## gas-phase reaction GeH3(NiPr2) → GeH3(NHiPr) + propene
transition-state theory on ωB97M(2)//PBE0-D3(BJ) results
remark: not checked against measurements
log10(k∞/s⁻¹) at 200 °C: -16.7
log10(k∞/s⁻¹) at 300 °C: -11.4
log10(k∞/s⁻¹) at 400 °C: -7.7

## the gas-phase reaction SiH3(NEt2) → SiH(NEt2) + H2
transition-state theory on ωB97M(2)//PBE0-D3(BJ) results
remark: not checked against measurements
log10(k∞/s⁻¹) at 200 °C: -15.7
log10(k∞/s⁻¹) at 300 °C: -10.6
log10(k∞/s⁻¹) at 400 °C: -7.0

## gas-phase reaction AsH2(OMe) → AsH3 + HCHO
transition-state theory on ωB97M(2)//PBE0-D3(BJ) results
remark: not checked against measurements
log10(k∞/s⁻¹) at 200 °C: -19.9
log10(k∞/s⁻¹) at 300 °C: -14.1
log10(k∞/s⁻¹) at 400 °C: -10.1

## the gas-phase reaction SnH3(NMe2) → SnH2 + HNMe2
transition-state theory on ωB97M-V//PBE0-D3(BJ) results
remark: not checked against measurements
log10(k∞/s⁻¹) at 200 °C: -7.9
log10(k∞/s⁻¹) at 300 °C: -4.2
log10(k∞/s⁻¹) at 400 °C: -1.6

## the gas-phase reaction SnH3(NHtBu) → SnH3(NH2) + Me2C=CH2
transition-state theory on r2SCAN-D4//PBE0-D3(BJ) results
remark: not checked against measurements
log10(k∞/s⁻¹) at 200 °C: -14.7
log10(k∞/s⁻¹) at 300 °C: -9.8
log10(k∞/s⁻¹) at 400 °C: -6.3

## gas-phase reaction Zr(NEt2)4 → ZrH(NEt2)3 + EtN=CHMe
transition-state theory on ωB97M-V//PBE0-D3(BJ) results
remark: not checked against measurements; the saddle lies below the separated products
log10(k∞/s⁻¹) at 200 °C: -5.1
log10(k∞/s⁻¹) at 300 °C: -1.9
log10(k∞/s⁻¹) at 400 °C: 0.3

## gas-phase reaction SiH3(OiPr) → SiH4 + Me2CO
transition-state theory on ωB97M-V//PBE0-D3(BJ) results
remark: not checked against measurements
log10(k∞/s⁻¹) at 200 °C: -18.5
log10(k∞/s⁻¹) at 300 °C: -13.0
log10(k∞/s⁻¹) at 400 °C: -9.1

## gas-phase reaction Ga(iPr)Cl2 → GaHCl2 + propene
transition-state theory on ωB97M-V//PBE0-D3(BJ) results
remark: not checked against measurements
log10(k∞/s⁻¹) at 200 °C: -9.0
log10(k∞/s⁻¹) at 300 °C: -5.2
log10(k∞/s⁻¹) at 400 °C: -2.4

## gas-phase reaction BH2(iPr) → BH3 + propene
transition-state theory on PBE0-D3(BJ) results
remark: not checked against measurements; the saddle lies below the separated products
log10(k∞/s⁻¹) at 200 °C: 2.2
log10(k∞/s⁻¹) at 300 °C: 4.9
log10(k∞/s⁻¹) at 400 °C: 6.7

## the gas-phase reaction BMe2(iBu) → BHMe2 + Me2C=CH2
transition-state theory on r2SCAN-D4//ωB97M-V results
remark: not checked against measurements; the saddle lies below the separated products
log10(k∞/s⁻¹) at 200 °C: -0.3
log10(k∞/s⁻¹) at 300 °C: 2.0
log10(k∞/s⁻¹) at 400 °C: 3.5

## gas-phase reaction WO(OiPr)4 → W(O)H(OiPr)3 + Me2CO
transition-state theory on ωB97M-V//PBE0-D3(BJ) results
remark: not checked against measurements
log10(k∞/s⁻¹) at 200 °C: -6.4
log10(k∞/s⁻¹) at 300 °C: -2.9
log10(k∞/s⁻¹) at 400 °C: -0.5

## gas-phase reaction PH2(NEt2) → PH + HNEt2
transition-state theory on CCSD(T)//PBE0-D3(BJ) results
remark: not checked against measurements; the products need a change of spin
log10(k∞/s⁻¹) at 200 °C: -10.3
log10(k∞/s⁻¹) at 300 °C: -6.2
log10(k∞/s⁻¹) at 400 °C: -3.2

## the gas-phase reaction Zn(OEt)2 → Zn(OH)(OEt) + C2H4
transition-state theory on ωB97M-V//PBE0-D3(BJ) results
remark: not checked against measurements
log10(k∞/s⁻¹) at 200 °C: -14.2
log10(k∞/s⁻¹) at 300 °C: -9.2
log10(k∞/s⁻¹) at 400 °C: -5.7

## gas-phase reaction CoHBr → Co + HBr
transition-state theory on PBE0-D3(BJ) results
remark: not checked against measurements; the saddle lies below the separated products
log10(k∞/s⁻¹) at 200 °C: -9.1
log10(k∞/s⁻¹) at 300 °C: -5.2
log10(k∞/s⁻¹) at 400 °C: -2.5

## gas-phase reaction TiCl3(NHiPr) → TiHCl3 + HN=CMe2
transition-state theory on ωB97M-V//PBE0-D3(BJ) results
remark: not checked against measurements; the saddle lies below the separated products
log10(k∞/s⁻¹) at 200 °C: -5.7
log10(k∞/s⁻¹) at 300 °C: -2.4
log10(k∞/s⁻¹) at 400 °C: 0.0

## gas-phase reaction W(OiPr)5 → WH(OiPr)4 + Me2CO
transition-state theory on PBE0-D3(BJ) results
remark: not checked against measurements; the saddle lies below the separated products
log10(k∞/s⁻¹) at 200 °C: -5.5
log10(k∞/s⁻¹) at 300 °C: -2.2
log10(k∞/s⁻¹) at 400 °C: 0.1

## gas-phase reaction Si(NMe2)3(OtBu) → Si(NMe2)3(OH) + Me2C=CH2
transition-state theory on ωB97M(2)//PBE0-D3(BJ) results
remark: not checked against measurements
log10(k∞/s⁻¹) at 200 °C: -12.8
log10(k∞/s⁻¹) at 300 °C: -8.1
log10(k∞/s⁻¹) at 400 °C: -4.8

## gas-phase reaction BMe2(OMe) → BHMe2 + HCHO
transition-state theory on r2SCAN-D4//PBE0-D3(BJ) results
remark: not checked against measurements
log10(k∞/s⁻¹) at 200 °C: -13.9
log10(k∞/s⁻¹) at 300 °C: -9.2
log10(k∞/s⁻¹) at 400 °C: -5.8

## gas-phase reaction BiH2(iPr) → BiH + C3H8
transition-state theory on ωB97M(2)//PBE0-D3(BJ) results
remark: not checked against measurements; the products need a change of spin
log10(k∞/s⁻¹) at 200 °C: -2.8
log10(k∞/s⁻¹) at 300 °C: 0.0
log10(k∞/s⁻¹) at 400 °C: 2.0

## the gas-phase reaction Sc(OiPr)3 → Sc(OH)(OiPr)2 + propene
transition-state theory on ωB97M-V//PBE0-D3(BJ) results
remark: not checked against measurements
log10(k∞/s⁻¹) at 200 °C: -17.5
log10(k∞/s⁻¹) at 300 °C: -12.1
log10(k∞/s⁻¹) at 400 °C: -8.4

## gas-phase reaction Si(iBu)F3 → SiHF3 + Me2C=CH2
transition-state theory on CCSD(T)//PBE0-D3(BJ) results
remark: not checked against measurements
log10(k∞/s⁻¹) at 200 °C: -22.3
log10(k∞/s⁻¹) at 300 °C: -16.2
log10(k∞/s⁻¹) at 400 °C: -11.8

## gas-phase reaction Ge(NiPr2)4 → GeH(NiPr2)3 + iPrN=CMe2
transition-state theory on PBE0-D3(BJ) results
remark: not checked against measurements
log10(k∞/s⁻¹) at 200 °C: -15.1
log10(k∞/s⁻¹) at 300 °C: -10.1
log10(k∞/s⁻¹) at 400 °C: -6.6

## gas-phase reaction ZnMe(tBu) → ZnHMe + Me2C=CH2
transition-state theory on r2SCAN-D4//PBE0-D3(BJ) results
remark: not checked against measurements
log10(k∞/s⁻¹) at 200 °C: -6.1
log10(k∞/s⁻¹) at 300 °C: -2.6
log10(k∞/s⁻¹) at 400 °C: -0.1

## gas-phase reaction BiH2(NEt2) → BiH2(NHEt) + C2H4
transition-state theory on r2SCAN-D4//PBE0-D3(BJ) results
remark: not checked against measurements
log10(k∞/s⁻¹) at 200 °C: -11.0
log10(k∞/s⁻¹) at 300 °C: -6.7
log10(k∞/s⁻¹) at 400 °C: -3.7